First-principles data

HSE run on orthorhombic Cr3 Mo2 O12 (space group Pbcn, orthorhombic) finished: calculated bandgap energy = 3.21 eV
r2SCAN+U run on Mn2GeO4 (space group Pbam) finished: calculated bandgap energy = 1.50 eV
HSE run on tetragonal Al1 Bi1 O4 (space group P-421m, tetragonal) finished: calculated bandgap energy = 1.29 eV
r²SCAN run on Sc10Zr2Co4N (space group P-1), no spin finished: calculated bandgap energy = 0.00 eV
r²SCAN run on monoclinic Ba1 Be1 F4 O2 Si1 (space group P21/m, monoclinic) finished: calculated bandgap energy = 6.03 eV
r²SCAN run on tetragonal Ga2 Mn1 Ni12 Sb1 (space group I4/mmm, tetragonal) finished: calculated bandgap energy = 0.00 eV
HSE run on tetragonal Mn2 N9 Ni2 Th5 (space group I4/mmm, tetragonal) finished: calculated bandgap energy = 0.00 eV
HSE run on monoclinic ordered ZnSn0.5Si0.5N2 (space group Pc, monoclinic) finished: calculated bandgap energy = 2.93 eV
r²SCAN run on monoclinic La2 O12 Te3 (space group C2/c, monoclinic) finished: calculated bandgap energy = 2.64 eV
HSE run on BiZr31O64 (space group Cm) finished: calculated bandgap energy = 2.21 eV
HSE run on orthorhombic Al1 Cu1 Te2 (space group Pca21, orthorhombic) finished: calculated bandgap energy = 1.68 eV; vs observed: Al1 Cu1 Te2 (I-42d): band gap = 2.06 eV
HSE run on trigonal Ba6 Ge14 O54 Pd1 Si9 (space group P3, trigonal) finished: calculated bandgap energy = 4.23 eV
r2SCAN+rVV10 run on orthorhombic F8 Sn1 Ti1 (space group Cmmm, orthorhombic) finished: calculated bandgap energy = 4.18 eV
r²SCAN run on tetragonal Ca2 Ge2 Ni1 Pd1 (space group P-4m2, tetragonal) finished: calculated bandgap energy = 0.00 eV
GW (G0W0@r2SCAN) run on rhombohedral Lu16 Ni1 O56 Ti15 (space group R-3m, rhombohedral), start: r²SCAN finished: calculated bandgap energy = 3.24 eV
r²SCAN run on Sc2Co2Sn (space group P4/mbm) finished: calculated bandgap energy = 0.00 eV
DD-RSH-CAM with spin-orbit coupling run on chalcopyrite MgSnAs2 finished: calculated bandgap energy = 1.38 eV
HSE run on monoclinic C5 Sc4 Zr2 (space group C2/m, monoclinic) finished: calculated bandgap energy = 0.00 eV
DD-r2SCANH with spin-orbit coupling run on InNbMoO7 (space group P-3) finished: calculated bandgap energy = 4.37 eV
HSE run on trigonal N2 Te1 Zr2 (space group P-3m1, trigonal) finished: calculated bandgap energy = 0.00 eV
an optimally tuned hybrid with spin-orbit coupling run on monoclinic ordered Hg0.5Cd0.25Zn0.25S (space group P2, monoclinic) finished: calculated bandgap energy = 1.50 eV
HSE run on tetragonal Be1 Li1 O4 V1 (space group I-4, tetragonal) finished: calculated bandgap energy = 5.29 eV
DD-r2SCANH with spin-orbit coupling run on NiAs-type MgSe finished: calculated bandgap energy = 3.91 eV; vs observed: MgSe (zincblende, F-43m): band gap = 4.0 eV
r²SCAN run on monoclinic F7 Hf1 Y1 (space group P21, monoclinic) finished: calculated bandgap energy = 7.60 eV
DD-r2SCANH with spin-orbit coupling run on trigonal Al6 As1 P5 (space group P31m, trigonal) finished: calculated bandgap energy = 2.86 eV
G0W0 with spin-orbit coupling run on triclinic ordered Zr0.75Ti0.25SnO3 (space group P1, triclinic) finished: calculated bandgap energy = 3.64 eV
r²SCAN run on orthorhombic Mo2 N9 Ti6 (space group Imm2, orthorhombic) finished: calculated bandgap energy = 0.00 eV
DD-r2SCANH run on rhombohedral Li4 Mg1 O3 (space group R-3m, rhombohedral) finished: calculated bandgap energy = 9.00 eV
HSE run on A-Gd2O3 finished: calculated bandgap energy = 5.60 eV; vs observed: Gd2O3 (Ia-3): band gap = 5.3 eV (approximate)
r²SCAN run on In2Zr8N9 (space group R-3m) finished: calculated bandgap energy = 0.00 eV
HSE run on trigonal Ca1 O6 Ru2 (space group P-31m, trigonal) finished: calculated bandgap energy = 2.36 eV
r2SCAN+rVV10 run on hexagonal As2 La2 Pt1 (space group P63/mmc, hexagonal) finished: calculated bandgap energy = 0.00 eV